Computed values

[RPBE ΔSCF on r2SCAN+rVV10 geometries] pristine (001) facet of C54-type TiSi2, surface Ti atom (bonded to 8 Si, and to F of the adsorbate; 0.1 Å above the adsorbate-free surface's top heavy atom; one of 3 alike) beside reacted ClF3 (split into Cl (on Ti) and 3 × F (on Ti)), coverage 0.64 per nm² (remark: its lab check passed, but had no case like this; the thin slab distorts; the surface is metastable, as it has a lower form; other products may be lower): Ti 2p3/2 core-level shift with respect to the substrate line = 1.12 eV
[RPBE ΔSCF on r2SCAN+rVV10 geometries] clean TiN(100) slab, surface Ti atom (bonded to 5 N, and to 2 C of the adsorbate; 0.4 Å above the adsorbate-free surface's top heavy atom) beside intact adsorbed 3-hexyne, coverage 0.86 per nm² (remark: its lab check passed, but had no case like this; a bond of the surface opens): Ti 2p3/2 core-level shift with respect to the substrate line = 0.00 eV
[PBEsol ΔSCF on r2SCAN+rVV10 geometries] pristine (110) facet of rutile-type TiO2, surface Ti atom (bonded to 6 O; 1.1 Å below the surface's top heavy atom; one of 6 alike) (remark: less sure for a transition metal in a compound): Ti 2p3/2 core-level shift with respect to the substrate line = -0.48 eV